Simulation summary

| formula | symmetry | case | method | remark | result |
|---|---|---|---|---|---|
| Ti₂FeIn | P4/mmm | (110) surface, 8.2 Å film | r2SCAN meta-GGA | - | nearest-neighbor distance averaged over all atoms 2.576 angstrom; film thickness t from the outermost nuclear positions 6.721 angstrom; shortest interatomic distance 2.359 angstrom |
| Pd₃Se | Cmcm | selenium-site bromine (BrSe), 1 in 8 | DFT (PBEsol) | - | substitution energy 1.21 eV |
| CaAu2GaGe | P4/nmm | (100) surface, 6.4 Å film | HSE06 hybrid DFT | - | calculated bandgap energy 0.00 eV |
| Ba₂HgAs₂ | Cmc2₁ | - | MACE-MPA-0 (machine-learned potential) | - | GH 16.58 GPa; VRH-averaged elastic modulus E 42.17 GPa; Poisson's ratio (Voigt–Reuss–Hill average) 0.272; longitudinal acoustic velocity (polycrystalline average) 2.925 km s⁻¹; polycrystalline transverse sound velocity 1.637 km s⁻¹; Debye temperature derived from elastic moduli 168.2 K |
| Ba₂HfOS₃ | Immm | sulfur-site phosphorus (PS) (next to 1 Hf), 1 in 15 | r2SCAN meta-GGA | - | M_tot per cell 1 Bohr magnetons |
| Eu2O2S | P-3m1 | (11-20) surface, 5.8 Å film | HISS | - | magnetic moment per atom 2.40 Bohr magnetons per atom |
| Rh₂B | Pnnm | (001) surface, 7.9 Å film | HSE06 hybrid DFT | doubtful: it includes the strain energy of another functional's geometry | surface energy γ 2.69 J m⁻² |
| Al₄N₃P | Pm | - | SevenNet-l3i5 (machine-learned potential) | - | compression modulus 153 GPa |
| Fe₅WSi₄ | - | (110)-oriented film, about 8 Å thick (on the ordered crystal's own axes), with Cr for the outermost Fe | r2SCAN meta-GGA | - | magnetic moment per atom 0.52 Bohr magnetons per atom |
| Ag₃Cu₂Al₃ | P3m1 | neutral aluminum-on-copper antisite defect (AlCu) (next to 3 Ag and 9 Cu), 32-atom cell | v2-sregTM | - | DOS within ~0.4 eV of EF 0.308 states/eV per atom |
| KCuF₃ | Pm-3m | copper-site aluminum (AlCu), 1 in 7 | DFT (PBEsol) | - | DOS within ~0.4 eV of EF 0.291 states/eV per atom |
| ScRu2Ga2 | P4/mbm | (100) surface, 14.1 Å film | mBEEF | - | DOS within ~0.2 eV of EF 0.426 states/eV per atom |
| SrAuZn₃ | I4mm | neutral boron interstitial (Bᵢ), 25-atom cell, from the pure elements | HSE06 hybrid DFT | doubtful: it includes the strain energy of another functional's geometry | formation energy E_f 1.81 eV |
| Ag₂HgGeS₂Te₂ | Fmm2 | (110) surface, 6.0 Å film | DFT (PBEsol) | - | surface energy γ 0.24 J m⁻² |
| PdAs2O6 | P-31m | (11-20) surface, 4.9 Å film | r2SCAN meta-GGA | - | surface energy γ 0.53 J m⁻² |
| A15 V₃Sb | - | antimony-site tin (Sn_{Sb}), 1 in 8 | MS0 | doubtful: it includes the strain energy of another functional's geometry | substitution energy 0.50 eV |
| Y₂ScN₃ | P-3m1 | (11-20) surface, 6.7 Å film | SOGGA | - | ionization potential 3.01 eV |
| SrZn₂F₆ | C2/m | (010) surface, 6.0 Å film | N12 | doubtful: it includes the strain energy of another functional's geometry | surface energy γ 0.42 J m⁻² |
| Ni4AuAl3 | P4/mmm | - | r2SCAN meta-GGA | - | lattice constant a 3.913 angstrom; c-axis lattice parameter 6.412 angstrom |
| Ta₅Nb₆Pd | Immm | - | HSE06 hybrid DFT | - | DOS within ~0.4 eV of EF 0.801 states/eV per atom |
| Ti₈Sn | I4/mmm | neutral titanium vacancy (VTi) (next to 1 Sn and 11 Ti), 27-atom cell | r2SCAN+SOC | - | DOS within ~0.4 eV of EF 1.247 states/eV per atom |
| MgSc₆Ir₅ | Immm | (001) surface, 13.7 Å film | r2SCAN meta-GGA | - | surface energy γ 1.85 J m⁻² |
| Cs₆KNaS₄ | I-42m | - | PET-MAD-S 1.6 (machine-learned potential) | - | E_form -1.19 eV atom⁻¹ |
| FrNa₂SbS₄ | I-42m | antimony-site tin (SnSb), 1 in 4 | r2SCAN+rVV10 | - | M_tot per cell 1 Bohr magnetons; largest on-site spin moment 0.168 Bohr magnetons |
| Ni₆In₂N | Fm-3m | (111) surface, 4.3 Å film | r2SCAN+rVV10 | - | DOS within ~0.2 eV of EF 0.879 states/eV per atom |
| La6CoTe2 | P31m | neutral Co-on-Te antisite, 27-atom cell | DFT (PBEsol) | - | average outward movement of the atoms coordinating the defect site -0.123 angstrom; max. displacement of host atoms 0.270 angstrom |
| Ba₂GeBi₅ | I4mm | neutral germanium-on-bismuth antisite defect (GeBi) (5-fold site), 32-atom cell | r2SCAN meta-GGA | doubtful: the cells may differ in a second way, such as a distortion that only some of them made, so their differences needn't come from the stated change | max. displacement of host atoms 0.369 angstrom |
| Sc₂CrF₈ | C2/m | (110) surface, 15.3 Å film | HISS | - | ionization potential 8.27 eV |
| Ba₂Sn₃O₈ | C2/m | - | DFT (PBEsol) | - | softest optical mode frequency at q = 0 (negative if unstable) 92.70 cm⁻¹ |
| Cu₂CdGeSe₃Te | Cm | tellurium-site bismuth (BiTe), 1 in 4 | HSE06 hybrid DFT | - | calculated maximum gap around the Fermi energy 0.405 eV; calculated gap between the highest occupied and lowest unoccupied levels 0.405 eV; M_tot per cell 1 Bohr magnetons; largest on-site spin moment 0.220 Bohr magnetons |
| La5In3 | I4/mcm | (101) surface, 11.0 Å film | HISS | - | calculated bandgap energy 0.00 eV |
| SrNi₂Ga₂ | - | (101)-oriented film, about 12 Å thick (on the ordered crystal's own axes) | r2SCAN meta-GGA | - | calculated bandgap energy 0.00 eV |